First-principles data

- a-SiO2 (4.1 OH/nm²), reaction O-H* + HfCp(OMe)3 → O-Hf(C5H5)(OMe)2* + MeOH (HfCp(OMe)3 = (cyclopentadienyl)trimethoxohafnium) at a full inhibitor layer of acetic acid (bound by AcOH + OH* → C2H3O2* + H2O; 3.4 per nm²), less one molecule per cell,, A = 1.45 nm², P = 10 Pa: transition-state theory on r2SCAN+rVV10 (remark: not checked against measurements; one patch of a glass that a learned potential made; the slab has a lower form; with estimated vibrations) log₁₀ of the net reaction rate per surface site (s⁻¹) at 150 °C, side reactions ignored 2.3, log₁₀ of the net reaction rate per surface site (s⁻¹) at 250 °C, side reactions ignored 0.9, log₁₀ of the net reaction rate per surface site (s⁻¹) at 350 °C, side reactions ignored 0.0
- amorphous In-Ga-Zn oxide (In:Ga:Zn = 1:1:4), O atom (bonded to 4 Zn; 3.00 Å from the defect) at an O vacancy holding one H (charge -1; as H on metal; the missing O was bonded to 1 Ga and 2 Zn; nearest metals Zn at 1.6 Å, Zn at 1.7 Å, Zn at 2.1 Å, Zn at 2.2 Å and Zn at 3.3 Å): r²SCAN (remark: not checked against measurements; a learned potential made the glass; it may ionize in a larger cell; metals trap two of the electrons, and in HSE06 such forms are almost never as stable as charge +1; includes a lasting rearrangement of the glass; without the cell's charged background, about 0.2 eV higher per unit of positive charge; with the core hole its sign may differ) initial-state O 1s core-level binding energy shift relative to the O average in the defect-free film -0.07 eV, O 1s binding energy shift without final-state effects, relative to the same atom in the absence of the defect -0.07 eV